DFT results

cubic Ag2 Cu1 Mg1 (space group Fm-3m) by r2SCAN -> Cu-3d N(EF) per eV per Cu atom 0.079, Ag-4d N(EF) per eV per Ag atom 0.035
tetragonal Eu1 Ge2 Zn2 (space group P4/nmm) by r2SCAN -> Eu-5d N(EF) per eV per Eu atom 0.16, Eu-4f N(EF) per eV per Eu atom 0.49, Zn-3d N(EF) per eV per Zn atom 0.011, Ge-4s N(EF) per eV per Ge atom 0.039, Ge-4p N(EF) per eV per Ge atom 0.30